Computed values

With HSE06, we obtain for an Os-for-Hf substitution in monoclinic hafnium oxide [P2_1/c] (net spin 2 μB at charge +2 and 3 μB at charge +1) (remark: a lower electronic state was found; the carrier changes its orbital on the way; from an extrapolated curve; such barriers missed their lab check, and real ones can be far lower) a classical electron capture barrier at charge +2 from the configuration coordinate diagram of 2.01 eV.

Calculations on an O atom (in C3CoNO4; bonded to C; one of 3 alike) of reacted Co(CO)3(NO) (inserted into a surface Si-Si bond) on Si(100)-(2×1), with one H on each dimer atom (coverage 0.85 per nm²) with PBEsol ΔSCF on r2SCAN+rVV10 geometries (remark: not checked against measurements; other products may be lower; less sure, as electrons probably drifted into a level that the hole pulls down) yield an O 1s binding energy shift relative to O bonded to C in gas-phase Co(CO)3(NO) of -2.13 eV.

Calculations on ClF3 adsorbed on α-cristobalite SiO2(101) with 4.9 single silanols per nm² (coverage 0.61 per nm², intact) with ωB97M-V//r2SCAN+rVV10 (remark: the same calculation in r2SCAN+rVV10 missed its lab check; at best metastable, as a reacted form is lower in r2SCAN+rVV10) yield an E_slab+ads − E_slab − E_ads,free of -0.55 eV.

Calculations on the elementary step CCCHCC* → CCCCC* + H* at the Al/Co-terminated (110) surface of CoAl with harmonic transition-state theory on rev-vdW-DF2 (remark: this method missed its lab check on barriers) yield a 200 °C forward rate constant, log10(k/s⁻¹) of -2.8, a 300 °C forward rate constant, log10(k/s⁻¹) of 0.0, a 400 °C forward rate constant, log10(k/s⁻¹) of 2.0 and a log10 of the reverse rate constant in s⁻¹ at 300 °C, per site at unit coverages of 4.4.

With RPBE, we obtain for O diffusion along the Σ3 (110) twist grain boundary in bcc Mo (remark: the same calculation in r2SCAN missed its lab check) an energy penalty for substitutional occupancy by O relative to its most stable state there of 1.05 eV and an interstitial O energy relative to the most stable O site there of 0.00 eV.

Calculations on dissociative electron attachment to gas-phase GeO producing Ge⁻ and O with CCSD(T)//ωB97X-D3(BJ) (remark: not checked against measurements) yield a thermochemical threshold at 0 K of 5.52 eV.

Calculations on an O atom (bonded to 2 Ga and 1 Zn; 2.87 Å from the defect) at an O vacancy holding one H (charge -1; as H on metal; the missing O was bonded to 2 In and 1 Ga; nearest metals Ga at 1.6 Å, In at 2.3 Å, Ga at 3.3 Å, In at 3.6 Å and In at 3.7 Å) in amorphous InGaZnO4 of low density (4.75 g/cm³) with r2SCAN (remark: not checked against measurements; a learned potential made the glass; metals trap two of the electrons, and in HSE06 such forms are almost never as stable as charge +1; without the cell's charged background, about 0.2 eV higher per unit of positive charge; with the core hole its sign may differ) yield an initial-state contribution to the O 1s binding energy shift from the average over O atoms in the defect-free film of -0.04 eV and an initial-state O 1s core-level binding energy shift relative to the same atom in the defect-free structure of -0.21 eV.

Calculations on HfO2 in the tetragonal P42/nmc structure with Ni replacing 3.12% of the cations, charge-balanced by vacancies on 1.56% of the O sites (stress-free, one quasi-random Hf31NiO63 cell) with LDA (remark: not checked against measurements; the tetragonal cell is distorted, and is tetragonal only on average; the cell is held, and may deform if free) yield an orientationally averaged ε∞ of 5.23.